WF6 adsorbed on α-quartz SiO2(0001) with 9.7 geminal silanols per nm² (coverage 0.70 per nm², intact) was studied in CCSD(T)-corrected RPA+rSE//r2SCAN+rVV10 (remark: not checked against measurements), where its E_ads (negative for stable adsorption) equals -0.26 eV.